[band alignment (HSE06, as a correction to r2SCAN+U)] Ra3Mo2O9(0001) surface (R-3m) (remark: about 1.6 eV less on a face of like energy; the crystal distorts in a learned potential): conduction-band discontinuity ΔE_C with respect to GaAs (HSE06 hybrid functional) = 1.93 eV
[band alignment (HSE06, as a correction to r2SCAN)] Ca2ErTaO6(010) surface (Pc), against: GaAs (remark: 4f levels left out): conduction-band discontinuity ΔE_C with respect to GaAs (HSE06 hybrid functional) = 2.90 eV, HSE06 hole injection barrier from GaAs = 1.89 eV, limiting band-offset barrier for carriers from GaAs at the most stable face (HSE06) = 1.89 eV